Simulation summary

With HSE06 with spin-orbit coupling, we obtain for AgCuHgSnTe4 [I-4] a Weyl node separation (nodes closest to E$_{F}$, HSE06) of 0.00 Å⁻¹ and a common logarithm of the number of conduction electrons per cubic centimetre at room temperature at the HSE06 level of 17.5.
Calculations on Sb2Te [P21/m] with HSE06 with spin-orbit coupling yield a Weyl node separation (nodes closest to E$_{F}$, HSE06) of 0.00 Å⁻¹ and a common logarithm of the number of conduction electrons per cubic centimetre at room temperature at the HSE06 level of 20.0.